Calculated properties

| Compound | Symmetry | Case | Method | Formation enthalpy [eV] |
|---|---|---|---|---|
| ordered BeCd$_{0.25}$Zn$_{0.75}$Te$_2$ | P3m1 | neutral $\mathrm{V_{Be}}$ defect (site 1 of 4), 48-atom cell, from the pure elements | SevenNet-l3i5 (machine-learned potential) | 1.22 |